First-principles data

Tb2PtCu in P21/m | phonons alone in r2SCAN, at 300 K | mean free path of conduction electrons at 300 K with the r2SCAN meta-GGA 6.7 nm
CaCuRh in No. 74 | phonons alone in r2SCAN, at 300 K | mean free path of conduction electrons at 300 K with the r2SCAN meta-GGA 5.5 nm
C6Ti5V in No. 12 | phonons alone in r2SCAN, at 300 K | mean free path of conduction electrons at 300 K with the r2SCAN meta-GGA 7.6 nm
B6Ti5 in No. 65 | phonons alone in r2SCAN, at 300 K | mean free path of conduction electrons at 300 K with the r2SCAN meta-GGA 9.0 nm
CaLaNi in Cmcm | phonons alone in r2SCAN, at 300 K | mean free path of conduction electrons at 300 K with the r2SCAN meta-GGA 3.3 nm
GeSi7Ti4 in No. 24 | phonons alone in r2SCAN, at 300 K | mean free path of conduction electrons at 300 K with the r2SCAN meta-GGA 10.6 nm
Nb4S2Se2Ti in No. 12 | phonons alone in r2SCAN, at 300 K | mean free path of conduction electrons at 300 K with the r2SCAN meta-GGA 3.0 nm
B6Th in No. 221 | phonons alone in r2SCAN, at 300 K | mean free path of conduction electrons at 300 K with the r2SCAN meta-GGA 16.1 nm